First-principles data

## Ru2CoPt4Cu (No. 123)
r²SCAN results
remark: doubtful
bulk modulus K: 225 GPa

## Co2NbGe2 (No. 139)
vdW-DF2 results
cell volume per atom: 15.1 Å³/atom

## Cu4Al3 (No. 71)
optPBE-vdW results
density of states N(E) averaged over approximately EF ± 0.2 eV: 0.179 states/eV per atom

## SiSSe (No. 14), -2% uniaxial strain along [001]
rev-vdW-DF2 results
strong-absorption onset (α = 10 μm⁻¹): 3.229 eV
reflectance at 589 nm: 21.78 %
real refractive index (589 nm): 2.750
optical constant k at λ = 589 nm: 0.000
real refractive index (193 nm): 2.346
optical constant k at λ = 193 nm: 1.816

## Ta2MoSi5C8 (No. 160)
BEEF-vdW results
density of states N(E) averaged over approximately EF ± 0.4 eV: 0.335 states/eV per atom

## V2P (Pnma)
rev-vdW-DF2 results
remark: doubtful: it includes the strain energy of another functional's geometry
formation enthalpy: -0.80 eV atom⁻¹

## SrS (No. 221), at 1.5 GPa
rSCAN results
computed smallest direct gap: 2.367 eV
expt.: SrS (NaCl type, Fm-3m) at ambient pressure: smallest direct gap = 4.83 eV (single crystal, 2 K, direct gap at X point)

## InAl3NAs3 (No. 25)
MACE-MPA-0 (machine-learned potential) results
cell volume per atom: 20.5 Å³/atom

## Mg3WN4 (No. 12), +1% biaxial strain in the (001) plane, other dimensions held
r²SCAN results
average electron effective mass: 1.33 mₑ

## BaPtCdGa2 (I-4m2)
PBEsol results
formation enthalpy: -0.49 eV atom⁻¹

## MnPd2Al4 (R-3m), spins alternating (10-11) planes
HSE06 results
computed E_gap: 0.00 eV

## monoclinic InNbO4, +1.5% uniaxial strain along [010]
PBEsol results
average electron effective mass: 1.10 mₑ

## Cu2AlGaSe4 (No. 82)
PBEsol+SOC results
reciprocal of the direction-averaged inverse hole effective mass: 0.189 mₑ

## TiW2Cu (No. 99)
PBEsol+SOC results
density of states N(E) averaged over approximately EF ± 0.2 eV: 0.931 states/eV per atom
mean Fermi velocity ⟨vF⟩: 2.235 10⁵ m/s

## TaPd5Si (P4/mmm)
HSE06 results
formation enthalpy: -0.66 eV atom⁻¹

## Mg2ZrTaN4 (Cmmm)
HSEsol+SOC results
density of states N(E) averaged over approximately EF ± 0.4 eV: 0.095 states/eV per atom

## ZrS3 (No. 11)
r2SCAN+rVV10 results
average electron effective mass: 0.74 mₑ

## BeSnPAs (Cc)
SCAN results
reciprocal of the direction-averaged inverse hole effective mass: 0.211 mₑ

## Mg2Mn2S3Te (No. 8), spins up-up-down
HSE06 results
net magnetic moment μ: 0.42 μB/atom

## GaSF (No. 156)
vdW-DF2 results
average electron effective mass: 0.27 mₑ

## Mo6SnPb (Pm-3), -0.75% biaxial strain in the (001) plane
r²SCAN results
density of states N(E) averaged over approximately EF ± 0.2 eV: 0.550 states/eV per atom
E_strain: 2.842 meV per atom
average in-plane stress (tensile positive): -3.422 GPa

## Ta3MoN2 (No. 156), -1.5% biaxial strain in the (0001) plane
r²SCAN results
cell volume per atom: 12.9 Å³/atom

## CoPt4 (R-3m), spins 120° spiral
PBEsol results
largest on-site spin moment: 1.704 Bohr magnetons
density of states N(E) averaged over approximately EF ± 0.4 eV: 1.544 states/eV per atom

## Ag2Ga3Sn (No. 12)
optB88-vdW results
cell volume per atom: 20.5 Å³/atom

## Zr2MnIr2CuAl2 (Fmm2)
r²SCAN results
cell volume per atom: 15.2 Å³/atom

## Fe4Co3 (No. 139)
MEAM (force field) results
remark: without LO-TO splitting
highest phonon wavenumber at q = 0 (without LO–TO splitting): 290 1/cm

## ZnCd4S3Se2 (No. 160)
r²SCAN results
average electron effective mass: 0.13 mₑ

## CoCuO4 (No. 109), at 4 GPa
MS0 results
remark: doubtful: the run may have ended in a false, metastable or unconverged electronic or spin state
largest on-site spin moment: 0.675 Bohr magnetons

## Zr3Nb3Ir2 (No. 25)
HSE06 results
bulk modulus K: 191 GPa

## TiS (No. 187)
LDA results
density of states N(E) averaged over approximately EF ± 0.2 eV: 0.218 states/eV per atom
mean Fermi velocity ⟨vF⟩: 2.139 10⁵ m/s

## Sr4Rh3P (Pmm2)
r2SCAN+rVV10 results
cell volume per atom: 26.5 Å³/atom

## Na2LaBiSe4 (P2/m)
r²SCAN results
formation enthalpy: -1.44 eV atom⁻¹